Calculated properties

compound; space group; method; result
CoNiSi₄; R3̄m, #166; DFT (r2SCAN); average volume per atom 12.7 Å³ per atom
ordered Sr₁.₅Ca₀.₅Ge; Ibam, #72; r2SCAN shifted to the HSE06 gap; "calculated absorption threshold measured from the band-gap energy 0.24 eV; direct absorption onset at α = 10 μm⁻¹ 1.36 eV; direct-transition absorption coefficient α(589 nm) 49 per μm; ideal PCE at 0.5 μm absorber thickness (direct transitions only) 21.5 %"